DFT results

r2SCAN+rVV10 with HSE06 band edges gives ScOBr on WSeS (remark: this method failed a lab check: barrier for holes) a VBM of WSeS relative to ScOBr of 2.21 eV.

r2SCAN+rVV10 with HSE06 band edges predicts that CdI2 on PtO2 (remark: this method failed a lab check: barrier for holes) has a VBM of PtO$_{2}$ relative to CdI$_{2}$ of -1.48 eV.

r2SCAN+rVV10 with HSE06 band edges predicts that PtO$_{2}$/HfSe$_{3}$ bilayer (remark: this method failed a lab check: barrier for holes) has a VBM of HfSe$_{3}$ relative to PtO$_{2}$ of 2.36 eV.

r2SCAN+rVV10 with HSE06 band edges gives WSeTe/HfNI bilayer (remark: this method failed a lab check: barrier for holes) a VBM of HfNI relative to WSeTe of -0.566 eV.

r2SCAN+rVV10 with HSE06 band edges predicts that PtS$_{2}$/PtSe$_{2}$ bilayer (remark: this method failed a lab check: barrier for holes) has a VBM of PtSe$_{2}$ relative to PtS$_{2}$ of 0.989 eV.